When wurtzite beryllium selenide (under biaxial strain of -1.5% in the (0001) plane) is calculated with GFN1-xTB (tight binding), the energy relative to the unstrained cell is 5.709 meV/atom and the mean in-plane stress, positive in tension is -3.687 GPa.
We ran SCAN on cubic perovskite SrNbO3 (Pm-3m, cubic) (+2.4% biaxial (001) strain at constant perpendicular cell length) (remark: doubtful: it includes the strain energy of another functional's geometry) and found that its energy relative to the unstrained cell is 34.24 meV/atom.
When TaNbN2 (Cm, monoclinic) (+2.4% strain along [001], no Poisson relaxation) is calculated with DFT-LDA (remark: doubtful), the energy relative to the unstrained cell is 10.43 meV/atom.
We ran DFT (PBE) on cubic potassium niobate (+2.25% biaxial (001) strain at constant perpendicular cell length) and found that its energy relative to the unstrained cell is 17.50 meV/atom and its mean in-plane stress, positive in tension is 8.936 GPa.